Calculated properties

[r2SCAN] CaNi4P2 in R-3m, no. 166: absorption cross section per unit volume of a small sphere in water from 400 to 700 nm = 25 μm²/μm³, absorption cross section per unit volume of a small sphere in water from 700 to 1350 nm = 5.7 μm²/μm³